crystal & space group & functional & E$_{form}$ [eV per atom] \\
\hline
orthorhombic ZnMn$_{2}$WN$_{4}$ & Pmn2$_{1}$, No. 31 & r2SCAN & -0.5 \\
orthorhombic CuAsS$_{2}$ & Pnma, No. 62 & r2SCAN & -0.2 \\
Al2CTe & Pna21 & r²SCANh & -0.3 \\
orthorhombic CsCuGeSe$_{3}$ & Fddd, No. 70 & HSE06 & -0.6 \\